Computed values

an O vacancy occupied by a single H atom in a-SnO₂ (EF = E_CBM, μ referenced to ½O₂ and ½H₂) was studied in HSE06 (remark: a learned potential made the glass; not checked against measurements), where its standard deviation of the formation energy over sites, charge state +1 equals 0.45 eV.
an O vacancy filled by one H in amorphous In-Sn-Zn oxide, In:Sn:Zn atomic ratio 4:1:1 (EF = E_CBM, μ referenced to ½O₂ and ½H₂) was studied in HSE06 (remark: a learned potential made the glass; not checked against measurements), where its standard deviation of the formation energy over sites, charge state +1 equals 0.42 eV.
O_i defect in amorphous In-Ga-Zn oxide, cation ratio In:Ga:Zn = 10:1:1 (electron chemical potential at the CBM, ½O₂ as the reservoir) was studied in DD-PBE0 (remark: a learned potential made the glass; not checked against measurements, and a related check on crystals missed), where its standard deviation of the formation energy over sites, charge state 0 equals 0.21 eV.
Within HISS, H_i defect in amorphous In-Ga-Sn oxide, cation ratio In:Ga:Sn = 4:1:1 (electron chemical potential at the CBM, ½H₂ as the reservoir) (remark: a learned potential made the glass; not checked against measurements; some of its traps are shallow in r2SCAN, and may ionise in a larger cell) is found to have a standard deviation of the formation energy over sites, charge state -1 of 0.64 eV.
Within HSE06 (relaxed in HSE06), missing oxygen atom in amorphous In-Al-Zn oxide with In, Al and Zn in the atomic ratio 3:1:2 (electron chemical potential at the CBM, ½O₂ as the reservoir) (remark: a learned potential made the glass; not checked against measurements; some of its traps are shallow in r2SCAN, and may ionise in a larger cell) is found to have a standard deviation of the formation energy over sites, charge state 0 of 0.83 eV.
Within r2SCAN, an O vacancy in amorphous In-W oxide (In:W = 5:1) (Fermi level at the conduction band minimum, against ½O2) (remark: a learned potential made the glass; not checked against measurements; single trapped electrons weren't searched, and may be lower in hybrids; at some sites another trap is over 1 eV lower) is found to have a standard deviation of the formation energy over sites, charge state 0 of 0.80 eV.